Simulation summary

[B3LYP-D4/C-PCM with no outer waters] [RuF(OH)2(H2O)3]⁺(aq), octahedral, spin multiplicity 3: highest harmonic vibrational frequency = 3792 cm^-1
[B3LYP-D4/C-PCM with no outer waters] aqueous [MoCl3(H2O)3], octahedral, quartet: highest harmonic vibrational frequency = 3800 cm^-1